the reaction SiH4* → SiH3* + H* on Ru(0001) precovered with 11.8 Si per nm², 1.02 nm² cell; rev-vdW-DF2 (remark: not checked against measurements; an adsorbed state may be short-lived; the surface itself rearranges; the layer rearranges into a lower form than its reference; the layer has a lower arrangement that the search missed); reaction energy at infinite separation of the adsorbed species: -1.48 eV
the reaction BO* → B* + O* on Mo(321); r2SCAN+rVV10//rev-vdW-DF2 (remark: not checked against measurements); reaction energy at infinite separation of the adsorbed species: -0.04 eV